DFT results

Calculations on Se-site I (I(Se)) in CaLa2Se4 (No. 122) (1 in 16) with PET-OMAD-S (machine-learned potential) yield a substitution energy of 0.68 eV. Calculations on Fe5Sn (C2/m) with PET-OMat-S (machine-learned potential) yield a lowest Γ-point phonon frequency excluding acoustic modes (imaginary reported as negative) of 124.0 cm^-1.